First-principles data

r2SCAN+rVV10 predicts that the (010) face of sodium scandium ruthenium iodide NaSc6RuI12 (P1) has a bond length of adsorbed CO of 1.125 Å. r²SCAN predicts that the aluminum iridium fluoride Al4IrF15 (R-3c) has a bond length of adsorbed CO of 1.134 Å.